{"compound": "initially bare amorphous HfO2, after adsorbing 7.5 HCl per nm²", "system": "1.20 nm² cell", "method": "r²SCAN+rVV10", "remark": "a rebuilt layer, which a real surface needn't reach; from a provisional projection; one patch of a glass that a learned potential made", "baseline mean ICOHP per surviving O–Hf back bond, prior to modification, surface O that goes on to bond 1 added H [eV]": -5.07, "bond-averaged ICOHP for intact back bonds from surface O with 1 added H to neighboring Hf, after modification [eV]": -3.58}